DFT results

formula; space group; functional; result; expt.
Zn(HSeO3)2·2H2O; P21/c; r2SCAN+rVV10 shifted to the HSE06 gap; "589 nm refractive index for polarization 45° off the c-axis 1.69; index of refraction along b at a wavelength of 589 nm 1.79; index of refraction at 589 nm along a principal axis tilted 14° from a 1.80"; -
NpLi2KI6; No. 146; r2SCAN+rVV10 shifted to the HSE06 gap; "ordinary index no at 589 nm (E ⊥ c) 1.93; n (E ∥ c, λ = 589 nm) 1.94"; -
βII-FeLi2SiO4; -; r2SCAN+U shifted to the HSE06 gap; "index of refraction along a at a wavelength of 589 nm 1.72; index of refraction along b at a wavelength of 589 nm 1.72; n (E ∥ c, λ = 589 nm) 1.73"; -
PaInKCl6; No. 163; r2SCAN+rVV10 shifted to the HSE06 gap; "ordinary index no at 589 nm (E ⊥ c) 1.75; n (E ∥ c, λ = 589 nm) 1.72"; -
C18H18AuN6NaO2S6; No. 2; r2SCAN+rVV10 shifted to the HSE06 gap; "589 nm refractive index for polarization 45° off the c-axis 1.65; index of refraction at 589 nm along a principal axis tilted 44° from a 2.04; refractive index at 589 nm in a direction 51° from the b axis 3.00"; -
IrRaCl6; No. 15; r2SCAN+rVV10 shifted to the HSE06 gap; "589 nm refractive index for polarization 24° off the c-axis 1.94; index of refraction along b at a wavelength of 589 nm 2.23; index of refraction at 589 nm along a principal axis tilted 27° from a 2.41"; -
KCeAuSe3; Cmcm; r2SCAN+rVV10 shifted to the HSE06 gap; "index of refraction along a at a wavelength of 589 nm 3.47; index of refraction along b at a wavelength of 589 nm 2.95; n (E ∥ c, λ = 589 nm) 4.36"; -
AcRb3O3; No. 74; r2SCAN+rVV10 shifted to the HSE06 gap; "index of refraction along a at a wavelength of 589 nm 1.86; index of refraction along b at a wavelength of 589 nm 1.82; n (E ∥ c, λ = 589 nm) 1.90"; -
LuCsGeSe3; No. 11; r2SCAN+rVV10 shifted to the HSE06 gap; "589 nm refractive index for polarization 17° off the c-axis 2.53; index of refraction at 589 nm along a principal axis tilted 40° from a 2.65; index of refraction along b at a wavelength of 589 nm 3.92"; -
Ag2PbMgCl6; R3; r2SCAN shifted to the HSE06 gap+SOC; "ordinary index no at 589 nm (E ⊥ c) 2.00; n (E ∥ c, λ = 589 nm) 1.97"; -
Sc2BiNa3Se6; No. 12; r2SCAN shifted to the HSE06 gap; "refractive index at 589 nm normal to the ab plane 2.63; index of refraction along b at a wavelength of 589 nm 2.96; index of refraction along a at a wavelength of 589 nm 2.96"; -
Bi2TeSI2; No. 6; r2SCAN+rVV10 shifted to the HSE06 gap; "n (λ = 589 nm, E nearly ⊥ ab) 3.44; index of refraction at 589 nm along a principal axis tilted 5° from a 3.79; index of refraction along b at a wavelength of 589 nm 3.84"; -
Co2MgF6; No. 146; r2SCAN+U shifted to the HSE06 gap; "ordinary index no at 589 nm (E ⊥ c) 1.48; n (E ∥ c, λ = 589 nm) 1.47"; -
UAcK2S4; No. 10; r2SCAN+rVV10 shifted to the HSE06 gap; "index of refraction along b at a wavelength of 589 nm 1.79; index of refraction at 589 nm along a principal axis tilted 7° from a 2.05; n (λ = 589 nm, E nearly ⊥ ab) 2.08"; -
AlSrB3O6F2; No. 14; r2SCAN shifted to the HSE06 gap; "589 nm refractive index for polarization 16° off the c-axis 1.50; index of refraction along b at a wavelength of 589 nm 1.57; index of refraction at 589 nm along a principal axis tilted 36° from a 1.59"; -
LiKO; No. 64; r2SCAN shifted to the HSE06 gap; "index of refraction along a at a wavelength of 589 nm 1.78; index of refraction along b at a wavelength of 589 nm 1.65; n (E ∥ c, λ = 589 nm) 1.64"; -
RuGaAcO6; No. 163; r2SCAN shifted to the HSE06 gap; "ordinary index no at 589 nm (E ⊥ c) 2.56; n (E ∥ c, λ = 589 nm) 2.47"; -
NpLi5N4; No. 71; r2SCAN shifted to the HSE06 gap+SOC; "index of refraction along a at a wavelength of 589 nm 4.05; index of refraction along b at a wavelength of 589 nm 2.88; n (E ∥ c, λ = 589 nm) 2.92"; -
La4CrOS6; Cm; r2SCAN shifted to the HSE06 gap; "index of refraction at 589 nm along a principal axis tilted 17° from a 2.57; index of refraction along b at a wavelength of 589 nm 2.57; 589 nm refractive index for polarization 15° off the c-axis 2.64"; -
PHS2; No. 33; r2SCAN+rVV10 shifted to the HSE06 gap; "index of refraction along a at a wavelength of 589 nm 2.24; index of refraction along b at a wavelength of 589 nm 2.50; n (E ∥ c, λ = 589 nm) 2.39"; -
ZrPbO3; No. 74; r2SCAN shifted to the HSE06 gap; "index of refraction along a at a wavelength of 589 nm 2.44; index of refraction along b at a wavelength of 589 nm 2.48; n (E ∥ c, λ = 589 nm) 2.47"; ZrPbO3 (Pbam): refractive index 2.2 (at 589 nm, greatest principal value)
Ba3WO6; P-1; r2SCAN shifted to the HSE06 gap; "refractive index at 589 nm in a direction 28° from the b axis 2.05; index of refraction at 589 nm along a principal axis tilted 14° from a 2.07; 589 nm refractive index for polarization 31° off the c-axis 2.07"; -
MnNa3Rb3Br8; No. 166; r2SCAN+U+rVV10 shifted to the HSE06 gap; "ordinary index no at 589 nm (E ⊥ c) 1.69; n (E ∥ c, λ = 589 nm) 1.70"; -
Tl4TeBr2; No. 122; r2SCAN shifted to the HSE06 gap+SOC; "ordinary index no at 589 nm (E ⊥ c) 3.93; n (E ∥ c, λ = 589 nm) 3.63"; -